Simulation summary

DFT (LDA) gives Sn2AsTe [R-3m] a mean density of states in a window of roughly ±0.2 eV centred on EF of 0.571 states/eV per atom.
DFT (LDA) predicts that CuPS [Pnma, no. 62] has a mean density of states in a window of roughly ±0.4 eV centred on EF of 0.142 states/eV per atom.
r²SCAN+rVV10 predicts that Ti₂MoTe₆ [C2/m, no. 12] has a formation energy from the elements of -0.57 eV atom⁻¹.
HSE12 gives YCuSTe [R3̄m, no. 166] (remark: without LO-TO splitting) a maximum zone-center phonon frequency (no LO-TO splitting) of 298 cm-1.
DFT-PBEsol gives CaRu₂GeP [Fmm2, no. 42] a V/N of 16.6 A^3/atom.
WC gives Ta2GaC MAX phase [P63/mmc] a V/N of 14.1 A^3/atom.
DFT-HSE06 gives MnP-type VS a mean density of states in a window of roughly ±0.2 eV centred on EF of 0.400 states/eV per atom.
r²SCAN+rVV10 gives V₄Ni [C2/m, no. 12] a mean density of states in a window of roughly ±0.2 eV centred on EF of 1.031 states/eV per atom.
DFT-r2SCAN gives CoIrAg [I4mm, no. 107] a lowest zone-center optical phonon frequency (negative if imaginary) of 98.78 cm-1.
DD-r²SCANH predicts that CaHgO2 [R-3m] (+4.5% uniaxial strain along [11-20], other dimensions held) has a computed minimum direct band gap of 5.337 eV.
r²SCAN+rVV10 gives SnSTe [P3̄m1, no. 164] a mean density of states in a window of roughly ±0.2 eV centred on EF of 0.266 states/eV per atom.
DFT-r2SCAN gives MgCu₂SiS₂Se₂ [C2, no. 5] an electron effective mass m* of 0.22 m_0.
PET-OMat-S (machine-learned potential) gives YRuCu [Imma, no. 74] a formation energy from the elements of -0.28 eV atom⁻¹.
HISS predicts that Al₃GaC₂O₂ [Fmm2, no. 42] (+1.6% uniaxial strain along [010]) has a V/N of 11.3 A^3/atom.
r²SCAN+D3(BJ) predicts that tungstenite (WS₂) [P6₃/mmc, no. 194] (+2% uniaxial strain along [1-100]) has an average strain perpendicular to the loading direction of -0.359 %.
DFT-PBEsol gives AgAlTe2 [I-42d] (-0.8% uniaxial strain along [110]) (remark: doubtful) an average high-frequency dielectric constant of 9.135 and an orientationally averaged refractive index in the long-wavelength limit of 3.022.